Within rev-vdW-DF2, the reaction consuming 2 RuH₂(PF₃)₄(g) and 6 SiH₂I₂(g) and releasing 3 SiI₄(g), 8 PF₃(g) and 8 H₂(g) per Ru₂Si₃(s) formed (remark: this method missed its lab check, putting depositions too far uphill) is found to have a ΔEel for the reaction of 0.67 eV, a reaction Gibbs energy at 200 °C with all gaseous species at partial pressures of 1 bar of -6.71 eV, a reaction Gibbs energy at 300 °C with all gaseous species at partial pressures of 1 bar of -8.09 eV and a reaction Gibbs energy at 400 °C with all gaseous species at partial pressures of 1 bar of -9.45 eV.
Within RPBE//r2SCAN+rVV10, the etch step *Cu + *Cl → CuCl(g) (the Cu is an adatom, and takes Cl from the terrace) on Cu(111) whose terrace holds 1.1 Cl atoms per nm² (surface unit cell of 0.88 nm²) (remark: not checked against measurements) is found to have a ΔE to the separated products of 1.44 eV, a reaction energy with the adsorbed products as the final state of -0.18 eV and an energy to desorb the gaseous product of 1.62 eV.
Within ωB97M-V//ωB97X-D3(BJ), gaseous SiH2(NEtMe) (name: (ethylmethylamido)dihydridosilicon) is found to have a Si 3p contribution to the hole orbital after ionisation without geometry relaxation of 52 %, a N 2p contribution to the hole orbital after ionisation without geometry relaxation of 22 %, a Si 3s contribution to the hole orbital after ionisation without geometry relaxation of 11 %, a H 1s contribution to the hole orbital after ionisation without geometry relaxation of 11 % and an rms radius of the hole orbital for vertical ionization of 1.8 Å.
An inhibitor layer of iodoethane (bound by EtI → C2H5* + I*) on amorphous HfO₂ with 6.7 OH/nm² (1.19 nm² surface unit cell) was studied in rev-vdW-DF2//r2SCAN+rVV10 (remark: r2SCAN+rVV10 missed its lab check on layers' densities and losses; one patch of a glass that a learned potential made), where its number of molecules per unit area at saturation (until sites run out or further molecules gain over 0.5 eV less than the first) equals 1.7 molecules per nm².
Within ωB97M-V/SMD//B3LYP-D4 with no outer waters and a literature proton hydration energy, the aqueous equilibrium [Sn(OH)3(H2O)3]⁺ ⇌ [Sn(OH)4(H2O)2] + H⁺ (remark: this method missed its lab check; the method's mean absolute error on like measurements is 4.1 log units) is found to have a pK_a at 25 °C of -1.3 and a standard Gibbs energy of reaction (ΔrG°) at 25 °C of -7.2 kJ mol⁻¹.
Within r2SCAN, an In atom (bonded to 6 O; 3.43 Å from the defect) at an O vacancy (charge +2; the missing O was bonded to 4 In; nearest metals In at 2.3 Å, In at 2.5 Å, In at 2.5 Å, In at 2.6 Å and In at 3.1 Å) in amorphous In2O3 (remark: such values missed their lab check, which had only other elements; a learned potential made the glass) is found to have a ¹¹⁵In nuclear quadrupole coupling constant (C_Q) of 233 MHz and an asymmetry parameter η of the electric field gradient tensor of 0.60.
Within CCSD(T)//PBE0-D3(BJ), the gas-phase reaction Si(OMe)4 + NH3 → Si(NH2)(OMe)3 + MeOH (remark: not checked against measurements; the barrier from the reactants' complex may be much higher) is found to have an enthalpy of activation, ΔH‡, at T = 298 K for a single step, with separated reactants as the zero of enthalpy of 122.8 kJ mol⁻¹.
Within r2SCAN + SOC + Boltzmann transport with a constant relaxation time, Ta₆S (space group #2) (r²SCAN geometry, a < c < b setting) (remark: the same calculation in r2SCAN missed its lab check on Hall coefficients for a constant mean free path; the mean Hall coefficient's sign depends on the scattering that is assumed) is found to have an orientation-averaged normal Hall coefficient at 295 K (low field, negative for n-type conduction) of -6.67 ×10⁻¹⁰ m³/C.
Within transition-state theory on CCSD(T)//PBE0-D3(BJ), the gas-phase reaction NbHF4 → NbF3 + HF (remark: not checked against measurements; the products need a change of spin) is found to have a log10 of the high-pressure-limit rate constant in s⁻¹ at 200 °C of -10.9, a log10 of the high-pressure-limit rate constant in s⁻¹ at 300 °C of -6.5 and a log10 of the high-pressure-limit rate constant in s⁻¹ at 400 °C of -3.5.
Within detailed balance with unit sticking on rev-vdW-DF2, cyclo[CH(CH2CH3)CH2CH2CH2CH2] adsorbed on Mo(110) (remark: this method missed its lab check on binding energies) is found to have a log10 of the desorption rate constant in s⁻¹ at 200 °C of 8.5, a log10 of the desorption rate constant in s⁻¹ at 300 °C of 9.9 and a log10 of the desorption rate constant in s⁻¹ at 400 °C of 10.9.
The reaction C3H7Cl2Si* + H* → C3H8 + Cl2Si* at a full inhibitor layer of trichloro(propyl)silane (bound by Si(nPr)Cl3 + H* → SiC3H7Cl2* + HCl; 2.7 per nm²) on amorphous Al₂O₃ with 7.2 OH/nm² (1.11 nm² surface unit cell) was studied in optB88-vdW//r2SCAN+rVV10 (remark: r2SCAN+rVV10 missed its lab check on layers' densities and losses; a lower path may exist; one patch of a glass that a learned potential made; the saddle may be that of another motion; the slab has a lower form), where its activation energy Ea equals 2.22 eV.
a Ge dangling bond (backed by three Ge) near the interface of SiO2 on Ge(001) (0.7 Å into the Ge from interface 1, total charge 0, reaction: Ge• + H2O → Ge-OH + H) was studied in HISS (remark: one path at one site in one model; a route with other bond changes is lower; the released atom ends up bonded, not free; an end point may not be fully relaxed; more than one step, with one saddle converged; not checked against measurements), where its transition-state energy relative to the isolated neutral dangling bond and gas-phase H₂O equals 2.14 eV.
one Ne atom on free-standing pristine monolayer 1H-TaS2 was studied in transition-state theory on RPBE-D3(0) on rev-vdW-DF2 geometries (remark: not checked against measurements; rough, by a factor of ten or more; no tunnelling), where its common logarithm of the passage rate in s⁻¹ through one opening from gas at 1 bar and 25 °C equals -95.0 and its common logarithm of the passage rate in s⁻¹ through one opening from gas at 1 bar and 400 °C equals -38.8.
An Al atom (bonded to 3 C, and to O of the surface) of intact adsorbed AlMe3 on Si(100)(2×1) with 0.5 ML OH and 0.5 ML H paired on each dimer, with OH confined to one side of the row (adsorbed at a surface density of 0.85 × 10¹⁴ per cm²) was studied in PBEsol ΔSCF on r2SCAN+rVV10 geometries (remark: not checked against measurements; at best metastable, as a reacted form is lower), where its Al 2p3/2 core-level shift vs. Al bonded to 3 C in gas-phase Al(CH3)3 equals -2.62 eV.
Within HSE06, a C dangling bond (backed by three Si, a C adatom over a second-layer C) near the interface of nitrided SiO2 on the polar faces of 4H-SiC (0.5 Å into the amorphous SiO2 from interface 1, the Si face, (0001), of 4H-SiC against nitrided SiO2, total charge +1, reaction: C-H + H in a bond of the channel → bare C + H2) (remark: one path at one site in one model; the bonds that change differ from those named; an end point may not be fully relaxed; more than one step, with one saddle converged; this method missed its lab check) is found to have an energy of the transition state relative to the neutral dangling bond alone, H2 in the gas and a hole at the valence edge of 4H-SiC of -1.14 eV.
An O atom (bonded to 3 Ga at 1.91 to 1.93 Å) in am-Ga₂O₃ (quenched structure 4, no defects) was studied in r2SCAN (remark: such values missed their lab check; a learned potential made the glass), where its ¹⁷O quadrupole coupling constant (C_Q) equals 3.61 MHz and its asymmetry parameter η of the electric field gradient tensor equals 0.89.
heavily doped Si (Fd-3m) with Al substituting for 0.781% of the host atoms (3.9×10²⁰ cm⁻³) (neutral dopants in a periodic supercell, undoped r2SCAN lattice parameters, without SOC) was studied in r2SCAN (remark: not checked against measurements), where its hole Fermi energy Ev − EF of the undoped host at equal hole density in the rigid-band approximation equals 0.164 eV and its rigid-band DOS at EF of the host at the same p-type carrier concentration equals 3.6e+21 per eV per cm³.
Within PBEsol on r2SCAN+rVV10 geometries, Nd dopant on the Al sublattice at the (101̄0)-plane 180° domain wall in wurtzite AlN (inversion domain boundary of zigzag IDB* type, charge state 0, wall area per defect 93 Å², wall advancing as a flat plane) (remark: not checked against measurements) is found to have a barrier to the wall stepping through the defect in the more favorable direction of 3.105 eV, a ΔE‡ of the domain-wall step through the defect, harder direction of 3.183 eV, an overall activation energy for the domain wall to cross the defect, easier direction of 3.202 eV, a largest overall uphill energy for the domain wall to get past the defect, harder of the two directions of 3.235 eV and an energy barrier for moving the defect-free domain wall over the same wall area of 2.868 eV.
Within ωB97M-V//ωB97X-D3(BJ), dissociative electron ionisation of an isolated CFClI molecule giving neutral CFCl, I⁺ and 2 outgoing electrons (remark: not checked against measurements) is found to have a thermochemical threshold at 0 K of 11.42 eV.
cyclo[C(CH2CH3)(SiH2)CHCHCHCH] adsorbed on Si-terminated IrSi(011) (axes b < a < c) was studied in rev-vdW-DF2 (remark: this method missed its lab check), where its formation energy w.r.t. CH₄(g) + SiH₄(g) + H₂(g) equals 4.35 eV.
the Ni + Ge system (two neutral atoms in free space) (lowest unrestricted SCF solution located) was studied in scalar-relativistic Hartree-Fock (remark: unlike r2SCAN's), where its N↑ − N↓ at 1.2 Å separation equals 4, its N↑ − N↓ at 1.3 Å separation equals 4, its N↑ − N↓ at 1.4 Å separation equals 4, its N↑ − N↓ at 1.5 Å separation equals 4, its N↑ − N↓ at 1.6 Å separation equals 4 and its N↑ − N↓ at 1.8 Å separation equals 4.
the dissociation step *CF₃C(O)₂CHC(CF₃)O → *CHC(CF₃)O + *CF₃C(O)O on the (211) facet of Ir was studied in r2SCAN+rVV10//rev-vdW-DF2 (remark: the same calculation in rev-vdW-DF2 missed its lab check), where its forward barrier Ea,fwd, referenced to the adsorbed reactant equals 0.43 eV.
A neutral N atom on Si's site in Si(001)-(2×1)-Cl surface (surface cell area 2.36 nm²) was studied in r2SCAN+rVV10 (remark: includes a rearrangement of the surface), where its mean length of the N atom's bonds to the host (in the third atomic layer (between the dimer rows)) equals 1.84 Å, its mean length of the N atom's bonds to the host (in the third atomic layer (under a dimer row)) equals 1.97 Å, its mean length of the N atom's bonds to the host (in the fourth atomic layer (between the dimer rows)) equals 1.84 Å, its mean length of the N atom's bonds to the host (in the fourth atomic layer (under a dimer row)) equals 1.83 Å and its mean N-host bond distance (N in the 6th atomic layer) equals 1.84 Å.
The Cr interstitial (Crᵢ) in cuprite Cu₂O was studied in HSE06 (remark: a lower state may be missing; the guest may have taken a host atom's site; this method missed its lab check on levels), where its zero-phonon line for hole capture in charge state 0 equals 1.32 eV, its dFC (hole capture, initial charge state 0) equals 0.37 eV, its average vibrational quantum for hole capture by a center of charge 0 equals 26 meV, its classical hole capture barrier from the configuration coordinate diagram (initial charge 0) equals 0.62 eV, its peak photon energy emitted if hole capture by the 0 charge state is radiative equals 0.96 eV and its emission linewidth at 300 K for hole capture by the 0 charge state equals 0.34 eV.